Simulation summary

Task: estimate the r²SCAN + Boltzmann transport with electron-phonon scattering result for MnP-type WP (Pnma, no. 62) (c > a > b) (remark: this method missed its lab check).
Answer: electron-phonon resistivity at 295 K along [100] 28.9 μΩ-cm, phonon-limited electrical resistivity along b at 295 K 35.6 μΩ-cm, c-axis phonon-limited resistivity at 295 K 66.5 μΩ-cm, phonon-limited resistivity 3/Tr(σ) at 295 K 38.6 μΩ-cm and carrier mean free path of the electrons at 295 K, as the ρλ product over the electron-phonon resistivity 4.40 nm

Q: What does scalar-relativistic PBE0 give for an isolated neutral Al–Bi atom pair (lowest potential curve found, separated-atom asymptote set to zero) (remark: not checked against measurements; lacks spin-orbit coupling, which matters here)?
A: The interatomic potential at 1.6 Å is 11.40 eV, the interatomic potential at 1.8 Å is 4.220 eV, the interatomic potential at 2 Å is 0.866 eV, the interatomic potential at 2.2 Å is -0.771 eV and the interatomic potential at 2.4 Å is -1.520 eV.

Task: estimate the DFT-PBEsol result for the band of the Si-O stretch of OH bonded to Si (mixed with the motion of the slab's own bonds; bend of OH bonded to Si; the higher in wavenumber of 2 such; 3 modes per cell) at the reacting site after the step O-H* + O-MoCl4* → (O)2MoCl3* + HCl (earlier: MoCl5 binds at O-H and loses Cl as HCl) on amorphous SiO2 with 4.1 OH per nm² (1.5 nm² cell) (remark: not checked against measurements; one small patch, and a learned potential made the glass; the product may have lower forms).
Answer: integrated IR absorption intensity per cell, polarised along the surface normal 32 km/mol

Task: estimate the PBEsol (partly with r²SCAN force constants) + T-matrix and Boltzmann transport result for H on As's site in zinc-blende AlAs (F-43m) (charge +2, H relaxed off the site, no free-carrier scattering, 1e20 defects/cm³) (remark: the same calculation in r2SCAN missed its lab check on dopants that give free carriers; the defect's scattering is probably a little low).
Answer: lattice contribution to the thermal conductivity at 200 K 26.7 W m-1 K-1, lattice contribution to the thermal conductivity at 400 K 16.9 W m-1 K-1 and lattice contribution to the thermal conductivity at 600 K 12.8 W m-1 K-1

Task: estimate the PBE0-D3(BJ)//ωB97X-D3(BJ) result for the gas-phase ion-pair formation e⁻ + HNEt2 → NHEt⁺ (rearranged) + C2H5⁻ + e⁻ (parent molecule: diethylamine) (remark: not checked against measurements).
Answer: 0 K thermochemical threshold energy 9.09 eV

Q: What does DFT-r2SCAN give for polar orthorhombic (Pca21) Hf0.5Zr0.5O2 with Al on 6.25% of the cation sites, Si on 3.12% of the cation sites and compensating vacancies on 1.56% of the O sites (stress-free, one quasi-random Zr15Hf14Al2SiO63 cell, single domain, axis 1 the long one and 3 along the polarization as counted from fluorite) (remark: not checked against measurements; the polar phase is strongly distorted)?
A: The C44 is 75 GPa, the C55 is 32 GPa and the C66 is 79 GPa.

Task: estimate the HSE06 (partly with r²SCAN force constants) + T-matrix and Boltzmann transport result for Se replacing Ge (Se_Ge) in zinc-blende Ge0.5Si0.5 (ordered configuration, +1 charge state, spin moment 1 μB, carrier scattering excluded, defect density 1e20 cm⁻³) (remark: the same calculation in r2SCAN missed its lab check on dopants that give free carriers; leaves out scattering by the defect's spin or reorientation; from a small supercell, whose images affect the defect strongly; the real, disordered material conducts heat much less well).
Answer: κ_lat at 300 K with the defects modeled as pure mass disorder 131 W m-1 K-1 and κ_lat at 300 K with the defect modeled as a pure force-constant perturbation 43.1 W m-1 K-1

Task: estimate the DFT-HSE06 result for Ta at an interstitial site (Ta_i) in beta-Si3N4 (P6_3/m, no. 176) (remark: a lower state may be missing; this method missed its lab check).
Answer: most positive stable charge 3 e and lowest stable charge state -1 e

Task: estimate the r²SCAN+rVV10 result for an unsupported 5-cation-layer HfO2 (-111) slab cleaved from the monoclinic P21/c phase (H2O adsorbed on both faces, 5 per 44 Å² on each) (remark: not checked against measurements).
Answer: mean bond length in cation plane 1 from each surface, averaged over both sides 2.134 Å, mean bond length in cation plane 2 from each surface, averaged over both sides 2.125 Å and mean bond length in cation plane 3 from each surface, averaged over both sides 2.125 Å

Q: What does DFT-HSE06 give for B on Si's site next to interstitial O in 4H-SiC (P63mc) (4H polytype, charge 0, spin 1/2, on the hexagonal site of Si, about C1 symmetry, nucleus: O with 1 B at 1.38 Å and 1 C at 1.44 Å, part of the defect, 2.29 Å from the atom with the most spin)?
A: The ¹⁷O Fermi contact term is -130 MHz, the ¹⁷O dipolar hyperfine coupling T (A∥ = a_iso + 2T) is -9.63 MHz, the ¹⁷O CQ is -9.91 MHz, the asymmetry of the EFG tensor is 0.80, the site spin magnetisation (Voronoi-cell integration) is 0.071 electrons and the s-projected spin magnetization within the atom's PAW sphere is 0.014 electrons.

Task: estimate the PBEsol ΔSCF on r²SCAN+rVV10 geometries result for a surface W atom (bonded to 10 W, and to 2 Cl of the adsorbate; 0.1 Å above the adsorbate-free surface's top heavy atom) beside the adsorbed product of the step MoCl3* → MoCl2* + Cl* (earlier: MoCl5 dissociates at its bond to Cl, then the fragment gives Cl to the face) on adsorbate-free W(110) (0.88 nm⁻² coverage) (remark: its lab check passed, but had no case like this; one Cl had left the Mo atom beforehand, which the equation doesn't show; the product may have lower forms).
Answer: W 4f7/2 BE (vs. EF, one-point calibration to experiment) 31.47 eV and W 4f7/2 core-level shift with respect to the substrate line 0.08 eV

Q: What does r²SCAN with semicore states give for a Zn atom (bonded to 4 O at 1.88 to 2.23 Å) in amorphous Ga-Zn oxide (Ga:Zn = 1:5) (defect-free, quenched sample 2) (remark: such values missed their lab check; a learned potential made the glass)?
A: The nuclear quadrupole coupling constant C_Q of ⁶⁷Zn is -31.5 MHz.